First-principles data

In₂PSb (C2/m) / PET-OMat-S (machine-learned potential) (remark: without LO-TO splitting) / highest Γ-point phonon frequency: 171 cm-1
VRh₃Ga₂ (P4/mmm) / hybrid DFT (HSE06) (remark: without LO-TO splitting) / highest Γ-point phonon frequency: 307 cm-1